HgInPSe (space group R3m)
functional: GGA-PBEsol
Hill shear modulus: 22.40 GPa
aggregate Young's modulus Y (VRH): 59.59 GPa
C<sub>11</sub>: 91.05 GPa
C<sub>12</sub>: 39.80 GPa
C<sub>13</sub>: 39.38 GPa
C<sub>33</sub>: 109.2 GPa